Calculated properties

formula, space group, system, theory, remark, ΔE relative to the Pm ordered structure (60% unlike pairs) [meV/atom]
ordered HfSSe0.5Te0.5, No. 8, Cm order with 50% unlike pairs, B1WC, doubtful: it includes the strain energy of another functional's geometry, -11.43